Computed values

According to DFT-r2SCAN, VCo [Pmma, #51] (spin-restricted) has a formation energy per atom of 0.0 eV atom⁻¹. According to DFT-r2SCAN, C15b CaMgNi4 has a net magnetic moment μ of 0.2 Bohr magnetons per atom. According to DFT-r2SCAN, Zn7Ga24O4N26 [Imm2] has a cell volume per atom of 13 Å³ per atom. According to DFT-r2SCAN, a (10-17) slab of NaMgScTeSe2 [R-3m, #166] (remark: may be polar) has a specific surface energy of 0.5 J m⁻². According to DFT-HSE06, NbGeAs3 [R3m, #160] has a calculated bandgap energy of 0.0 eV. At the Boltzmann equation in r²SCAN level, Ba3BN3 [P212121, #19] (temperature: 300) shows an average phonon broadening relative to mode frequency at 300 K from the BTE with the r2SCAN functional of 23.92 %. At the r²SCAN, from the optical spectrum level, K2GeH2 [P-1] shows an intraband plasma frequency of 2.23 eV. At the phonons at Γ and the response to a field (r²SCAN+rVV10) level, magnesium polonide (MgPo) [F-43m, #216] shows a static relative permittivity supplied to AMSET of 8.3 and an effective polar optical phonon energy of 33 meV. According to G₀W₀@r²SCAN, with spin-orbit coupling where it matters, at 300 K, Zr3GeO8 [I-42m, #121] has a G0W0 hole density-of-states effective mass of 3.64 mₑ. At the HSE06, on the structure from r²SCAN+U, of the electrons alone, at long wavelengths level, FeMoO3 [R-3] shows a RI of 2.865 and a birefringence δ of 0.308. At the phonons alone in PBEsol, at 300 K level, Mg3B4O [R-3m, #166] shows an electron mean free path at 300 K of 12.5 nm. According to DFT-r2SCAN, beta-lithium metaaluminate has a formation energy per atom of -3.0 eV atom⁻¹. In the lab, LiAlO2 (phase not stated) shows a formation enthalpy of -284.5 kcal/mol. At the r²SCAN+U level, Cu2Ti2GeO8 [C2/m, #12] shows a max. atomic moment of 0.72 μ_B, a saturation magnetization of 0.00 T and a ferromagnetic stabilization energy relative to the lowest competing magnetic order of -3 meV per magnetic atom. According to r²SCAN with the gap of HSE06, with independent particles, silicon diselenide (SiSe2) [I-4, #82] (gap: HSE06, wavelength: 193, period: 100, width: 30, height: 150) has a n_film(193 nm) of 2.21 and a k (film, λ = 193 nm) of 1.24. According to DFT-PBEsol, a (2 0 -3) slab of BaAg9 [C2/m, #12] has a specific surface energy of 0.7 J m⁻². At the DFT-r2SCAN level, ZrBeSi [P63/mmc, #194] (spin-orbit: if heavy) shows an electrical resistivity due to phonon scattering at 300 K in the direction of highest conductivity (r²SCAN plus any spin-orbit coupling correction) of 13.72 uOhm cm, a resistivity anisotropy ρ_max/ρ_min (r2SCAN, with any spin-orbit correction) of 1.09, a phonon-limited electrical resistivity at 77 K from the Ziman formula of 1.23 uOhm cm, a (1/ρ)(dρ/dT) of the phonon-limited resistivity at 300 K in r2SCAN with any SOC correction of 0.436 % per K, a Drude momentum relaxation time of electrons at 300 K in r2SCAN, with any spin-orbit coupling correction included of 49.5 fs and a plasma frequency (r2SCAN, with any SOC correction) of 2.61 eV.